Calculated properties

| compound | space group | case | functional | work function Φ [eV] |
|---|---|---|---|---|
| SnAc₃S₂ | Pmma | (100) surface plane | DFT (r2SCAN) | 2.68 |